At the r2SCAN level, a sodium atom occupying a calcium lattice site in Ca2Al2O5 [Ima2] (1 in every 8 substituted) shows a substitution energy E_sub of 4.62 eV.